{"compound": "SrCaBr3Cl", "space_group": "R3m", "method": "rev-vdW-DF2", "formation energy per atom [eV atom⁻¹]": -2.41}
{"compound": "In2NAs", "space_group": "R3m", "system": "(11-20) facet, 3.9 Å film", "method": "GGA-PBEsol", "E_surf [J m⁻²]": 0.37}
{"compound": "Nb2AsPO10", "space_group": "P-4m2", "method": "MACE-MPA-0 (machine-learned potential)", "G_H [GPa]": 46.10, "Young's modulus (Voigt–Reuss–Hill average) [GPa]": 117.6, "highest zone-center phonon frequency of the computed cell [cm⁻¹]": 1025}
{"compound": "Na2BaSi4", "space_group": "Ima2", "method": "GGA-PBE", "theoretical widest band gap in the vicinity of the Fermi level [eV]": 1.025, "theoretical HOMO-LUMO gap [eV]": 1.025}